First-principles data

When a two-dimensional structure of bismuth telluride chloride (BiTeCl) [P63mc] (N = 2 layers) is calculated with LDA (remark: doubtful), the IP is 7.10 eV.